| Crystal | Case | Method | Remark | Result |
|---|---|---|---|---|
| amorphous InGaZnO4 with a low mass density of 5.24 g cm⁻³ | O atom (bonded to 2 In and 1 Ga at 1.81 to 2.12 Å), defect-free quenched configuration #8 | LAK on r²SCAN geometries | such values missed their lab check; a learned potential made the glass | quadrupole coupling C_Q of ¹⁷O 5.19 MHz |
| amorphous SiO2 with a surface OH density of 4.1 nm⁻² | C atom (in C6H14NSi; bonded to 2 H, N and C; one of 2 alike) of the adsorbed product of the step O-H* + SiMe3(NC4H8) → O-SiMe2(NC4H8)* + CH4, adsorbate coverage of 0.69 per nm² | HSE06 ΔSCF on r²SCAN+rVV10 geometries | not checked against measurements; one small patch, and a learned potential made the glass; the surface is metastable, as it has a lower form; the product may have lower forms | core-level C 1s binding-energy shift (relative to C bonded to 2 H, N and C in gaseous SiMe3(NC4H8)) 0.02 eV |